Within r²SCAN+rVV10, a film of cubic ScPt(110) on antifluorite Na<sub>2</sub>O(111) is found to have a shortest nearest-neighbour distance across the interface of 1.90 Å and a dipole potential step across the interface of 2.75 eV.

F-43m ZnS(111)A on P-3m1 SnS2(0001) was studied in r²SCAN+rVV10, where its shortest nearest-neighbour distance across the interface equals 2.64 Å and its dipole potential step across the interface equals -0.198 eV.